First-principles data

SnPd4Mg5 (P4/mmm), (1 1 0) surface plane, slab thickness = 6.6 Å by PBEsol -> WF 4.11 eV
In3AlTi6Hf6 (Fmm2) by PET-OMAD-S (machine-learned potential) -> G_Hill 44.23 GPa, Hill Young's modulus EH 116.6 GPa, highest zone-center phonon frequency of the computed cell 292.0 cm⁻¹, Hf3Ti3Al2–Hf3Ti3In2 mixing energy (Pmm2 endmembers as reference) 3.158 meV per atom, νH 0.318, longitudinal wave speed cL in a polycrystal 4.204 km s⁻¹
Cd2RbCsSb2 (P4mm), Na substituting for Cd, 1 out of 8 by HSE06 -> near-Fermi-level density of states (DOS, window half-width ≈ 0.4 eV) 0.229 states/eV per atom
Tl4C2SeS5 (C2) by r2SCAN -> Tl2CS3–Tl2CSe3 mixing energy (C2/c endmembers as reference) -2.026 meV per atom
Pb2SeTe (Pmn21), (100) surface, 11.1 Å film by r2SCAN -> electron affinity χ 3.97 eV
PdNiIr10 (I4/mmm) by BEEF-vdW -> near-Fermi-level density of states (DOS, window half-width ≈ 0.4 eV) 1.139 states/eV per atom
In4NAs3 (Amm2), Ge substituting for As (site 1 of 2), 1 out of 12 by PET-OMat-S (machine-learned potential) -> substitution energy 1.09 eV
AlY2Mg (P4/mmm), neutral antisite Y on the Al sublattice, 32 atoms per supercell by r2SCAN -> average displacement of first-nearest-neighbor atoms away from the defect site 0.145 Å, maximum displacement of a host atom from its unrelaxed position 0.190 Å
Zn2TiHf (P4/mmm), neutral antisite Ti on the Hf sublattice, 32 atoms per supercell by r2SCAN -> average displacement of first-nearest-neighbor atoms away from the defect site -0.029 Å, maximum displacement of a host atom from its unrelaxed position 0.039 Å
Nb3CN2 (P-62m), (10-10) surface plane, slab thickness = 13.3 Å by r2SCAN -> surface formation energy 2.83 J/m^2
Mo3ZrS6Te2 (P3m1), neutral vacancy on the Mo sublattice (site 3 of 3), 36 atoms per supercell by r²SCAN+rVV10 -> average displacement of first-nearest-neighbor atoms away from the defect site 0.022 Å, maximum displacement of a host atom from its unrelaxed position 0.202 Å
W3Nb2Ta (P2/m) by r2SCAN -> average volume per atom 16.8 Å³ per atom